First-principles data

* SrS$_3$ (strontium trisulfide) [P$\bar{4}$2$_1$m], (001) slab: r²SCAN surface energy 0.4 J/m²
* WFeN$_2$ [P6$_3$/mmc], (10$\bar{1}$3) slab: r²SCAN surface energy 2.4 J/m²
* Ca2Pd3Au4 [Fmmm], (101) surface: r²SCAN surface energy 1.1 J/m²
* Ni$_5$B$_2$ [C2/c], (201) slab, no spin: RPBE surface energy 2.1 J/m²
* Zn$_4$O$_9$As$_2$ [P2$_1$/c], (11$\bar{1}$) slab: r²SCAN surface energy 0.6 J/m²
* Nb [Im-3m], (100) surface: r²SCAN surface energy 2.4 J/m² [expt.: Nb (Im-3m): mean surface energy = 2.1 J/m² (high temperature, printed temperature unit doubtful)]
* RhRuCe [Imma], (011) slab: r²SCAN (remark: perhaps lowered by a distortion) surface energy 1.5 J/m²
* GaAg$_2$TlTe$_4$ [I$\bar{4}$], (123) slab: r2SCAN+rVV10 (remark: may be polar) surface energy 0.4 J/m²